Simulation summary

An O atom (neighbours Ga at 1.78 Å (which has 4 O), In at 2.15 Å (6 O), In at 2.15 Å (5 O); 3.81 Å from the defect) at interstitial H (charge -1; as H on metal; nearest metals In at 1.8 Å, In at 1.9 Å, Ga at 3.1 Å, In at 3.2 Å and In at 3.4 Å) in amorphous indium-gallium oxide (3:1 In:Ga) was studied in r2SCAN meta-GGA (remark: such values missed their lab check; a learned potential made the glass; usually not the lowest form at this charge; includes a lasting rearrangement of the glass), where its ¹⁷O quadrupolar coupling constant C_Q equals 4.35 MHz and its electric field gradient asymmetry parameter equals 0.68. An O atom (bonded to 1 In, 1 Ga and 2 Zn; to 1 In and 2 Zn without the defect; 3.06 Å from the defect) at interstitial H (charge -1; as H on metal; nearest metals Zn at 1.7 Å, In at 1.8 Å, Zn at 2.8 Å, In at 2.8 Å and Ga at 2.9 Å) in amorphous InGaZnO4 was studied in LAK on r2SCAN geometries (remark: such values missed their lab check; a learned potential made the glass; usually not the lowest form at this charge; the sign means little, as η is near 1), where its ¹⁷O quadrupolar coupling constant C_Q equals -2.38 MHz.